Compound; Space group; Case; Functional; Calculated band gap [eV]
tin platinum sulfide Sn3PtS8; R-3m; ultrathin sheet, layer count 1; r²SCAN+D3(BJ); 1.77